Calculated properties

Within r2SCAN+U, Reuss's bound at 300 K, HoCrO4 [I41/amd] is found to have a Reuss bulk modulus at 300 K by r2SCAN+U of 139.1 GPa.

AuInTe2 [R-3m] was studied in r2SCAN+rVV10, where its volume equals 26.2 Å³ per atom.

Within r2SCAN, Pd5InP [P4/mmm] is found to have a density of 10.36 g/cm³, an energy above competing phases of -65 meV/atom, a cohesive energy of 4.35 eV/atom and a states at Fermi level of 0.15 per eV per atom.

Within phonons alone in PBEsol, at 300 K, dibarium nitride [No. 166] is found to have a mean free path of electrons at 300 K of 3.2 nm.

Cu2NiSiO5 [No. 1] was studied in r2SCAN+U, where its bulk modulus equals 105 GPa.

Within HSE06, NASICON-type Ti2(PO4)3 is found to have a largest atomic moment of 0.10 μB and a magnetisation of 0.05 T.

Within r2SCAN+rVV10, PbGa2Te4 [No. 66] is found to have a net magnetic moment of 0.00 μB per atom.

Cd2SiS4 [I-4] (temperature: 300) was studied in r2SCAN+rVV10, where its lattice thermal conductivity along c at 300 K by the Boltzmann equation in r2SCAN equals 3.73 W/(m K).

Within r2SCAN, the (112) surface of ScCuSi [Pnma] is found to have a work function of 4.09 eV.

barium digermanate [No. 15] was studied in G0W0 with spin-orbit coupling, where its theoretical band gap equals 6.08 eV.

Within Eliashberg theory (on r2SCAN's linear response, with PBEsol's spin-orbit correction), HfTaN [P4/nmm] is found to have a coherence length without defects in r2SCAN, with any correction for spin-orbit coupling of 107 nm, a product of λ and the phonons' mean square energy in r2SCAN, with any correction for spin-orbit coupling of 577 meV² and a logarithmic mean energy of the phonons that couple in r2SCAN, with any correction for spin-orbit coupling of 18.9 meV.

Na2TiTeO6 [No. 146] was studied in r2SCANh (remark: without LO-TO splitting), where its highest zone-center phonon frequency equals 720 cm⁻¹.

Measurements on ZrGeTe (P4/nmm) find a density of 7.51 g/cm³ (tetragonal, directly measured, not X-ray). Within r2SCAN+D4, ZrGeTe [P4/nmm] is found to have a density of 6.98 g/cm³, an energy above competing phases of -55 meV/atom and a states at Fermi level of 0.19 per eV per atom.

Sc3AsTe3 [No. 214] (temperature: 300, grain: 20) was studied in Boltzmann equation in PET-MAD, on a structure that the potential relaxed and DFT didn't (remark: without scattering by electrons), where its lattice thermal conductivity along b at 300 K by the Boltzmann equation in a learned potential equals 3.31 W/(m K), its lattice thermal conductivity along c at 300 K by the Boltzmann equation in a learned potential equals 3.31 W/(m K) and its mean lattice thermal conductivity in grains of 20 nm at 300 K by the Boltzmann equation in a learned potential equals 1.08 W/(m K).

La3As2Se [No. 71] was studied in linear response in r2SCAN, where its electron-phonon coupling λ equals 0.21.

Within r2SCAN, CaHfBr6 [No. 162] is found to have a net magnetic moment of 0.00 μB per atom.

Within Boltzmann equation in the hybrid HSE06, Sc2SiTe [No. 166] (remark: without scattering by electrons; metallic, and in good metals electrons carry most of the heat; the lattice part leaves out scattering by electrons, so may be too high) is found to have an electronic thermal conductivity by Wiedemann Franz at 300 K (r2SCAN) of 34.00 W/(m K), a ratio of the best direction's lattice thermal conductivity to the worst's at 300 K by the Boltzmann equation in HSE06 of 1.02, a lattice thermal conductivity in its worst direction at 300 K by the Boltzmann equation in HSE06 of 8.16 W/(m K) and a mean lattice thermal conductivity in HSE06 at 300 K of 8.24 W/(m K).

Hf3ZrC4 [No. 221] was studied in Ziman's formula (on r2SCAN's electron-phonon coupling, with PBEsol's spin-orbit correction), where its rise of the phonon-limited resistivity with temperature at 300 K in r2SCAN, with any correction for spin-orbit coupling equals 0.509 % per K.

Within r2SCAN, Hf2CoIn [C2/m] is found to have a density of 11.45 g/cm³ and a states at Fermi level of 0.77 per eV per atom.

Within r2SCAN+rVV10, patronite vanadium tetrasulfide is found to have a formation energy of -0.66 eV per atom.

Measurements on Ni3Sn4 (C2/m) find a density of 8.64 g/cm³. Within r2SCAN, Ni3Sn4 [No. 12] is found to have a density of 8.71 g/cm³, an energy above competing phases of 7 meV/atom, a cohesive energy of 4.03 eV/atom and a states at Fermi level of 0.39 per eV per atom.

Within HSE06, Ga2SnTe [No. 115] is found to have a net magnetic moment of 0.00 μB per atom.

Mg3In2Se6 [R3] was studied in r2SCAN, where its shear modulus equals 15 GPa and its Young's modulus equals 40 GPa.

Within HSE06, on the structure from r2SCAN+U, of the electrons alone, at long wavelengths, Li4CuNi3(PO4)4 [No. 6] is found to have a birefringence of 0.036 and a refractive index of 1.735.